TiAl5 [P2/m] | r2SCAN meta-GGA | computed band gap: 0.00 eV
BiGeTe₃ [R3̄, rhombohedral], temperature: 900, bands: hse06, doping: 20 | Boltzmann transport at a constant relaxation time (r2SCAN's bands fitted to HSE06's, with spin-orbit coupling) | Seebeck coefficient with 10²⁰ holes per cm³ at 900 K from the bands alone: 243 μV/K | conductivity mass with 10²⁰ holes per cm³ at 900 K: 0.69 mₑ | complexity factor with 10²⁰ holes per cm³ at 900 K: 1.8 | peak power factor with holes at 900 K for 10 fs: 29.6 μW/(cm K²) | peak power factor with holes at 900 K for 10 fs along the best axis: 34.0 μW/(cm K²) | ratio of the best axis's peak power factor with holes at 900 K to the worst axis's at that doping: 1.6